DFT results

Mo(PF3)6/(CH3)2NNH2 process for Mo, Mo(PF3)6(g) + 6 (CH3)2NNH2(g) → Mo(s) + 12 HCN(g) + 6 PH3(g) + 18 HF(g) by ωB97M(2) with measured sublimation enthalpies (remark: the same calculation in ωB97M-V missed its lab check) → reaction enthalpy at 298 K 23.60 eV
reaction Ru(tmm)(CO)3(g) + 11/2 O2(g) → Ru(s) + 4 CO2(g) + 3 CO(g) + 3 H2O(g), tmm: trimethylenemethane by CCSD(T) with measured sublimation enthalpies → reaction enthalpy at 298 K -23.40 eV
reaction Rh(C2H4)2(acac)(g) → Rh(s) + CH2CO(g) + 2 C2H4(g) + C2H2(g) + CO(g) + 3/2 H2(g), acac: acetylacetonate by CCSD(T) with measured sublimation enthalpies → reaction enthalpy at 298 K 4.43 eV